{"compound": "V2Cl3Br3", "space_group": "P-62m", "system": "Ti substituting for V, 25% Ti", "method": "rev-vdW-DF2", "density of states within about 0.4 eV of the Fermi level [states/eV per atom]": 0.605, "spin polarisation near the Fermi level [%]": 71.71, "net spin moment of the cell [μB]": 5.035, "largest spin moment on one atom [μB]": 1.708}
{"compound": "Fe2Co2Al7", "space_group": "C2/m", "system": "Ni at the Fe position (NiFe), 1 in 6", "method": "HSEsol", "remark": "doubtful: the run may have ended in a false, metastable or unconverged electronic or spin state", "density of states within about 0.4 eV of the Fermi level [states/eV per atom]": 0.164, "spin polarisation near the Fermi level [%]": 12.19, "net spin moment of the cell [μB]": 14.51, "largest spin moment on one atom [μB]": 2.393}
{"compound": "β-tungsten", "method": "vdW-DF3-opt2", "density of states within about 0.4 eV of the Fermi level [states/eV per atom]": 0.449}
{"compound": "pyrite-type iridium oxide", "system": "H at the O position (HO), 3.12% H", "method": "vdW-DF2", "density of states within about 0.4 eV of the Fermi level [states/eV per atom]": 0.598}
{"compound": "CoPtSi", "space_group": "F-43m", "method": "LAK", "density of states within about 0.4 eV of the Fermi level [states/eV per atom]": 0.454}
{"compound": "Ti4WCo3", "space_group": "P4/mmm", "system": "Zr at the Ti position (ZrTi) (next to 4 Co, 6 Ti and 4 W), 1 in 16", "method": "r2SCAN meta-GGA", "density of states within about 0.4 eV of the Fermi level [states/eV per atom]": 0.966}
{"compound": "Ni8In2P", "space_group": "P4/mmm", "system": "Se at the P position (SeP), 1 in 4", "method": "DFT (PBEsol)", "density of states within about 0.4 eV of the Fermi level [states/eV per atom]": 0.821}
{"compound": "AgCu2MnSe4", "space_group": "I-42m", "method": "r2SCAN+rVV10", "density of states within about 0.4 eV of the Fermi level [states/eV per atom]": 0.659, "spin polarisation near the Fermi level [%]": 26.38, "largest spin moment on one atom [μB]": 3.711}